First-principles data

We ran rev-vdW-DF2 on the reaction Ni(Me-amd)* + O* → Ni(CH3NC(CH3)NCH2)* + OH* on Ni(111) (Me-amd: N,N'-dimethylacetamidinate) (remark: this method puts whole depositions too far uphill) and found that its reaction energy with each species adsorbed separately is 0.05 eV.
We ran optB88-vdW//rev-vdW-DF2 on the reaction Ru(CH3NC(CH3)NCH2)* → Ru* + CH3NC(CH3)NCH2* on Ru(10-11) (remark: this method puts whole depositions too far uphill) and found that its reaction energy with each species adsorbed separately is -0.29 eV.
We ran RPBE//rev-vdW-DF2 on Al(CH₃)₃(ads) → Al(CH₃)₂(ads) + CH₃(ads) on RuAl(100) with Al termination (remark: this method puts whole depositions too far uphill) and found that its reaction energy with each species adsorbed separately is 0.24 eV.
We ran ωB97M-V//r2SCAN+rVV10 on the reaction N-H* + Hf(NMe2)4 → N-Hf(NMe2)3* + HNMe2 (Hf(NMe2)4 = tetrakis(dimethylamido)hafnium) at a full inhibitor layer of butyltrihydroxysilane (bound by Si(nBu)(OH)3 + NH2* → SiC4H11O3* + NH3; 3.4 per nm²), less one molecule per cell, on amorphous Si₃N₄ with 4.3×10¹⁴ cm⁻² NH₂ and 4.3×10¹⁴ cm⁻² NH (1.16 nm² of surface per supercell) (remark: not checked against measurements; its edge-sharing tetrahedra may be unusually reactive; one patch of a glass that a learned potential made; the reference layer relaxed to a lower form; the separated products may be too high; the slab has a lower form) and found that its net reaction energy with reactants and products at infinite separation is -0.41 eV.
When the reaction Al(CH3)3* + TaI5* → Al(CH3)3I* + TaI4* on Al-terminated Al3Ta(110) is calculated with optB88-vdW//rev-vdW-DF2 (remark: this method puts whole depositions too far uphill), the reaction energy with each species adsorbed separately is -0.95 eV.
When the reaction Al(CH3CH(CH2)CH3)2(Cp)* → Al(CH3CH(CH2)CH3)(Cp)* + CH3CH(CH2)CH3* on Al-terminated θ-CuAl2(001) is calculated with r2SCAN+rVV10//rev-vdW-DF2 (remark: this method puts whole depositions too far uphill; a bond is so stretched that an adsorbate may be little more than its pieces), the reaction energy with each species adsorbed separately is -0.24 eV.
We ran optB88-vdW//rev-vdW-DF2 on dissociation of adsorbed NbI₃ into NbI₂* and I* on Si-terminated NbSi₂(101̄2) (remark: this method puts whole depositions too far uphill; the surface itself rearranges) and found that its reaction energy with each species adsorbed separately is -0.19 eV.
We ran optB88-vdW//r2SCAN+rVV10 on the reaction O-H* + HfCl4 → O-HfCl3* + HCl on native oxide of tungsten, modeled as amorphous WO₃ with 4.1 OH per nm² (1.46 nm² of surface per supercell) (remark: not checked against measurements; one patch of a glass that a learned potential made) and found that its reaction energy to the adsorbed products, relative to the separated reactants is -1.01 eV, its net reaction energy with reactants and products at infinite separation is -0.75 eV and its by-product desorption energy is 0.26 eV.
When the etch step (*Si)Si(OH)3 + OH(g) → *Si• + Si(OH)4(g) (OH• breaking the last Si-Si back bond; once the site has reacted with 2 H2O) on mono-H-terminated Si(111), one H per top-layer Si (periodic surface cell, 1.15 nm² in area) is calculated with HSE06-D3(BJ)//r2SCAN+rVV10 (remark: not checked against measurements), the reaction energy ΔE = E(separated products) − E(separated reactants) is -3.36 eV.
When the cyclo[C(CH₂CH₃)(SiI₂)CHCHCHCH](ad) → C2H5C5H4(ad) + SiI₂(ad) step on the mixed Ru/Si termination of CsCl-type RuSi(110) is calculated with RPBE//rev-vdW-DF2 (remark: not checked against measurements), the reaction energy with each species adsorbed separately is 0.75 eV.
When the reaction O-H* + GeH4 → O-GeH3* + H2 on amorphous HfO2 with 6.7 OH per nm² (1.19 nm² cell) is calculated with r2SCAN+rVV10 (remark: not checked against measurements; one patch of a glass that a learned potential made), the reaction energy to the adsorbed products, relative to the separated reactants is 0.13 eV, the net reaction energy with reactants and products at infinite separation is 0.21 eV and the by-product desorption energy is 0.09 eV.
When C₂H₄* dissociation to 2 CH₂* on the Si termination of TaSi₂(101̄2) is calculated with r2SCAN+rVV10//rev-vdW-DF2 (remark: not checked against measurements; the surface itself rearranges), the reaction energy with each species adsorbed separately is -0.21 eV.